Hf2ZrN4 (C2/m) by r2SCAN-L -> volume 13.3 Å³ per atom
FeCu2Zn4 (I4/mmm) by optB86b-vdW -> net magnetic moment 0.29 μB per atom